Computed values

crystal & space group & theory & remark & K/μ & longitudinal sound velocity [km s⁻¹] & shear sound velocity [km s⁻¹] & average elastic wave velocity v$_{m}$ [km s⁻¹] & Debye temperature θ$_{D}$ [K] & κ$_{min}$ [W/mK] \\
\hline
Zr2V3Rh & R-3m & DFT (r2SCAN) & metallic, and in good metals electrons carry most of the heat & 2.78 & 5.90 & 2.91 & 3.27 & 382 & 1.0 \\